Computed values

* zinc-blende GaAs (F-43m), O on As's site next to interstitial H, charge +1, spin 1/2, about Cs symmetry, nucleus: As with 4 Ga at 2.43 to 2.45 Å, 2.43 Å from the atom with the most spin, mean of 2 alike: PBEsol on HSE06 geometries (remark: this charge is never the stable one; the isotropic part lacks core polarization; in a test radical the isotropic part was over 25% off the all-electron value) isotropic ⁷⁵As hyperfine coupling a 26.4 MHz, axial ⁷⁵As hyperfine coupling b (A∥ = a + 2b) 15.7 MHz